Compound  Symmetry  System  Method  Remark  Result
intermetallic MnFe3Ni12  P4/mmm  cell parameters taken from MnPd3Ni12  DFT-PBEsol  -  density of electronic states g(E) within roughly 0.4 eV on either side of the Fermi level 0.861 states/eV per atom; spin polarization ratio near the Fermi energy -44.62 %; Voigt–Reuss–Hill shear modulus 91.61 GPa; Young's modulus (Voigt–Reuss–Hill average) 231.1 GPa; elastic stiffness constant C11 238.9 GPa; elastic stiffness constant C12 120.5 GPa
MnFe5CoGe  P2/m  P2/m order with 32% unlike pairs  DFT-r2SCAN  -  density of electronic states g(E) within roughly 0.4 eV on either side of the Fermi level 0.457 states/eV per atom; spin polarization ratio near the Fermi energy -14.06 %; largest local spin magnetic moment μ_spin 3.131 μB; ΔE relative to the Pm configuration -25.21 meV per atom
Ir3RuO8 (iridium ruthenium oxide)  Immm  uniaxial strain ∥ [100]: +3%  DFT-r2SCAN  -  density of electronic states g(E) within roughly 0.4 eV on either side of the Fermi level 0.463 states/eV per atom; uniaxial stress (tension positive) 15.63 GPa
V2TiReS8  Amm2  -  DFT-r2SCAN  -  density of electronic states g(E) within roughly 0.4 eV on either side of the Fermi level 0.444 states/eV per atom
SbSe2  Pa-3  -  rev-vdW-DF2  -  density of electronic states g(E) within roughly 0.4 eV on either side of the Fermi level 0.816 states/eV per atom; total energy with respect to the C2/m structure 195.8 meV per atom
Mo2WMn6Si3 (molybdenum tungsten manganese silicide)  C2/m  -  DFT-PBEsol  -  density of electronic states g(E) within roughly 0.4 eV on either side of the Fermi level 0.575 states/eV per atom
TaNb  Pmm2  -  MS1  -  density of electronic states g(E) within roughly 0.4 eV on either side of the Fermi level 1.354 states/eV per atom; ΔE relative to the Fd-3m configuration -0.622 meV per atom
NbW2MoS8 (niobium tungsten molybdenum sulfide)  Pmm2  sheared by +1.2% between the [001] and [100] axes  r²SCAN+D3(BJ)  -  density of electronic states g(E) within roughly 0.4 eV on either side of the Fermi level 0.264 states/eV per atom; energy relative to the unstrained structure 0.696 meV per atom; shear stress component 1.034 GPa
intermetallic MnPt5Co6  Cmmm  -  DFT-r2SCAN  -  density of electronic states g(E) within roughly 0.4 eV on either side of the Fermi level 0.918 states/eV per atom; spin polarization ratio near the Fermi energy -62.67 %; largest local spin magnetic moment μ_spin 3.583 μB
Mn2Ru2PtNi3  C2/m  -  DFT-PBEsol  -  density of electronic states g(E) within roughly 0.4 eV on either side of the Fermi level 1.099 states/eV per atom; largest local spin magnetic moment μ_spin 3.194 μB
Pd8AuGe2 (palladium gold germanide)  C2/m  (001) in-plane biaxial strain of +3%  DFT-PBEsol  -  density of electronic states g(E) within roughly 0.4 eV on either side of the Fermi level 0.502 states/eV per atom; energy relative to the unstrained structure 16.73 meV per atom; mean in-plane stress σ_∥ (positive = tensile) 5.629 GPa
HfZr2NbSe8 (hafnium zirconium niobium selenide)  I4/mmm  -  AM05  -  density of electronic states g(E) within roughly 0.4 eV on either side of the Fermi level 0.762 states/eV per atom
intermetallic Mn5Fe2Ni7  P4/mmm  (001) in-plane biaxial strain of +1.2%  DFT-PBEsol  -  density of electronic states g(E) within roughly 0.4 eV on either side of the Fermi level 0.921 states/eV per atom; spin polarization ratio near the Fermi energy -39.26 %; largest local spin magnetic moment μ_spin 3.459 μB; energy relative to the unstrained structure 1.996 meV per atom; mean in-plane stress σ_∥ (positive = tensile) 2.774 GPa
intermetallic FeCo2NiPd  P1  -  MS1  doubtful: the cells may be in different spin or electronic states, so their differences needn't come from the stated change  density of electronic states g(E) within roughly 0.4 eV on either side of the Fermi level 0.760 states/eV per atom; spin polarization ratio near the Fermi energy -61.25 %; largest local spin magnetic moment μ_spin 2.862 μB
SrIrIn  Pnma  -  DFT (LDA)  -  density of electronic states g(E) within roughly 0.4 eV on either side of the Fermi level 0.453 states/eV per atom
MoC (molybdenum carbide)  P6_3/mmc  cell parameters taken from MoN  DFT (LDA)  -  density of electronic states g(E) within roughly 0.4 eV on either side of the Fermi level 0.337 states/eV per atom
LaCe2Fe3Ge9 (lanthanum cerium iron germanide)  Fmm2  -  DFT-HSE06  -  density of electronic states g(E) within roughly 0.4 eV on either side of the Fermi level 0.433 states/eV per atom
intermetallic RuRh2In3  I4/mmm  -  DFT-PBEsol  -  density of electronic states g(E) within roughly 0.4 eV on either side of the Fermi level 0.334 states/eV per atom
Sr3Sc2O7 (strontium scandium oxide)  I4/mmm  (001) in-plane biaxial strain of +1.5%  SOGGA  -  density of electronic states g(E) within roughly 0.4 eV on either side of the Fermi level 0.901 states/eV per atom; energy relative to the unstrained structure 4.380 meV per atom; mean in-plane stress σ_∥ (positive = tensile) 3.369 GPa
MgZnCu2N (magnesium zinc copper nitride)  P4/mmm  -  DFT (LDA)  -  density of electronic states g(E) within roughly 0.4 eV on either side of the Fermi level 0.340 states/eV per atom
IrIn2  Fddd  +3% biaxial strain in the (001) plane, other dimensions held  DFT-PBEsol  -  density of electronic states g(E) within roughly 0.4 eV on either side of the Fermi level 0.570 states/eV per atom; energy relative to the unstrained structure 29.40 meV per atom; mean in-plane stress σ_∥ (positive = tensile) 7.381 GPa
Al8SiCN4S2  Amm2  uniaxial strain ∥ [100]: -1.5%  DFT-HSE06  -  density of electronic states g(E) within roughly 0.4 eV on either side of the Fermi level 0.073 states/eV per atom
HfNb3Si2C6  P3m1  -  DFT-r2SCAN  -  density of electronic states g(E) within roughly 0.4 eV on either side of the Fermi level 0.366 states/eV per atom
CrAu5  C2/m  +1% uniaxial strain along [001]  DFT-PBEsol  -  density of electronic states g(E) within roughly 0.4 eV on either side of the Fermi level 0.436 states/eV per atom; largest local spin magnetic moment μ_spin 3.534 μB; energy relative to the unstrained structure 0.587 meV per atom; uniaxial stress (tension positive) 1.256 GPa
FeAg3F7  Cmmm  +3.6% shear strain between [100] and [001]  DFT-r2SCAN  -  density of electronic states g(E) within roughly 0.4 eV on either side of the Fermi level 0.356 states/eV per atom; spin polarization ratio near the Fermi energy 56.08 %; largest local spin magnetic moment μ_spin 4.246 μB; energy relative to the unstrained structure 0.727 meV per atom; shear stress component 0.469 GPa
intermetallic MgZnLa2In2  Cmcm  -  DFT-r2SCAN  -  density of electronic states g(E) within roughly 0.4 eV on either side of the Fermi level 0.853 states/eV per atom; ΔE relative to the Immm configuration 12.05 meV per atom
TiPt3S4Se4  P3m1  at 1 GPa  DFT (LDA)  -  density of electronic states g(E) within roughly 0.4 eV on either side of the Fermi level 0.306 states/eV per atom
intermetallic PuTl3  Pm-3m  (111) in-plane biaxial strain of +4.5%  r²SCAN+SOC  -  density of electronic states g(E) within roughly 0.4 eV on either side of the Fermi level 1.220 states/eV per atom; largest local spin magnetic moment μ_spin 5.396 μB; maximum absolute m_orb over all atomic sites 2.183 μB
intermetallic FeIrZn4  C2/m  -  DFT-r2SCAN  -  density of electronic states g(E) within roughly 0.4 eV on either side of the Fermi level 0.317 states/eV per atom; Voigt–Reuss–Hill shear modulus 63.23 GPa; Young's modulus (Voigt–Reuss–Hill average) 166.9 GPa; highest zone-center phonon frequency of the computed cell 250.3 1/cm; largest local spin magnetic moment μ_spin 2.971 μB; ν_H 0.320
Nb5WC3N3  P3m1  (10-10) in-plane biaxial strain of -0.75%  DFT-r2SCAN  -  density of electronic states g(E) within roughly 0.4 eV on either side of the Fermi level 0.358 states/eV per atom; energy relative to the unstrained structure 2.728 meV per atom; mean in-plane stress σ_∥ (positive = tensile) -5.363 GPa
intermetallic LaInBi2  P6/mmm  cell parameters taken from LaGaBi2  BEEF-vdW  doubtful  density of electronic states g(E) within roughly 0.4 eV on either side of the Fermi level 0.278 states/eV per atom
VNbO4 (vanadium niobium oxide)  Cmm2  moments aligned ↑↑↓  DFT-PBEsol  -  density of electronic states g(E) within roughly 0.4 eV on either side of the Fermi level 0.629 states/eV per atom; spin polarization ratio near the Fermi energy 18.63 %; largest local spin magnetic moment μ_spin 1.377 μB; energy relative to the ferromagnetically initialized solution 63.56 meV per V atom